hexagonal potassium iodide (space group P6_3/mmc, No. 194) | r²SCAN+rVV10 | magnetic moment per atom 0.0 μ_B/atom